Compound & Space group & Method & Index of refraction at 43° to the b-axis for a wavelength of 589 nm & Refractive index at 40° from [001] at a wavelength of 589 nm & 589 nm refractive index along an indicatrix axis inclined at 9° to a \\
\hline
hilgardite-3A (Ca2B5O9Cl·H2O) & P1 & r2SCAN shifted to the HSE06 gap & 1.64 & 1.64 & 1.68 \\